Computed values

formula & case & theory & carbon–carbon bond length in the adsorbate [Å] \\
\hline
Al(Me-amd)(CH$_3$) on the Al-terminated NiAl(100) surface & Me-amd: N,N'-dimethylacetamidinate & rev-vdW-DF2 & 1.52 \\